Crystal; Space group; Functional; Bulk modulus B [GPa]
tetragonal Fe3Co; #129; EAM (force field); 179